First-principles data

With VASP (PBE+U), we obtain for C incorporated in a 10-nanometer Ga20In16N36 film a defect level above the VBM of 0.8119 eV, an e⁻ capture barrier of 0.380 eV, a log₁₀ of the Shockley-Read-Hall (SRH) carrier lifetime of -5.70 s and a η_int at 1000 A/cm² of 47.1 %.
With VASP (PBEsol with hybrid band edges), we obtain for SnS containing 10^19.7 Na atoms/cm³, grown at 700 °C and anion richness 1 (0 = anion-poor, 1 = anion-rich) a log₁₀ of the valence-band hole concentration in cm⁻³ of 19.97, an acceptor ionization energy of 0.00140 eV, a log10 of the compensating charge density in e/cm³ of 15.04, a solid solubility as log10(atoms/cm³) of 20.55 and a dopant supersaturation of -0.345 eV.